Computed values

| Compound | Symmetry | experimental value | Functional | Formation energy [eV per atom] |
|---|---|---|---|---|
| FeOBr | Pmmn | - | r²SCAN+U | -1.23 |
| YSbO4 | P21/c | - | r²SCAN | -2.62 |
| Ca2NH (dicalcium nitride hydride) | Fd-3m | - | r²SCAN | -0.94 |
| In2V2O7 | Fd-3m | - | r²SCAN+U+rVV10 | -2.17 |
| KOsF6 (potassium hexafluoroosmate(V)) | R-3 | - | r²SCANh | -2.43 |
| MgHgCd2S4 | Pmn21 | - | r²SCAN+rVV10 | -0.85 |
| NaAlS2 | I-42d | - | r²SCAN | -1.42 |
| Ti4SiN2 | Cmcm | - | r²SCAN | -1.44 |
| Tm3AsS2 | Immm | - | r²SCAN | -2.10 |
| Al3SnO6 | R-3 | - | r²SCAN | -2.46 |
| AlMo4S8 | F-43m | - | r²SCAN | -1.00 |
| Tm2SnTe | R-3m | - | r²SCAN+rVV10 | -1.19 |
| ordered Hg0.5Cd0.5Se | P-4m2 | - | r²SCAN+rVV10 | -0.47 |
| CeMgSbN | P4/nmm | - | r²SCAN+rVV10 | -1.14 |
| YIrGe2 | Immm | - | r²SCAN | -0.88 |
| ZnMn2O4 | I41/amd | formation enthalpy = -1337 kJ/mol (hetaerolite, 298.15 K) | r²SCAN+U | -1.97 |
| Zr4Ni3Rh | Pmm2 | - | r²SCAN | -0.55 |
| Sc4RhTe | Pnma | - | r²SCAN+rVV10 | -0.84 |
| CuInAl4S8 | F-43m | - | r²SCAN | -1.09 |
| La2N | R-3m | - | r²SCAN | -1.01 |
| BiTeSe4 | P2/m | - | rev-vdW-DF2 | -0.12 |
| stannite-type CuZn2InSe4 | - | - | HSE06+D3 | -0.68 |
| Ag2SnTeS2 | Imm2 | - | r²SCAN | -0.26 |
| kyawthuite (bismuth antimonate) | - | - | r²SCAN | -1.51 |
| NdFe2P2 | I4/mmm | - | r²SCAN | -0.87 |
| W2MnB2 | P4/mbm | - | r²SCAN | -0.43 |
| Tb6ScS8 | Fm-3m | - | r²SCAN | -2.35 |
| RbNb4HO5 | P4/mmm | - | r²SCAN | -2.12 |
| Li2Mg3Si2 | R3m | - | HSE06 | -0.23 |
| Li6Fe2O7 | P-1 | - | r²SCAN+U | -1.90 |
| rhombohedral Sb2Te3 | R-3m | formation enthalpy = -56.5 kJ/mol, or -0.117 eV/atom (rhombohedral, 298 K) | rev-vdW-DF2 | -0.12 |
| Rb2AgPS4 | P-1 | - | HSE06+D3 | -0.90 |